Computed values

With DFT (r2SCAN), we obtain for NaInW2O8 (P-3m1) a lowest zone-centre optic mode frequency (negative when imaginary) of 43.72 cm-1, a direction-averaged optical dielectric constant of 2.988, an orientationally averaged refractive index in the long-wavelength limit of 1.729 and a birefringence (n_e − n_o) of -0.050.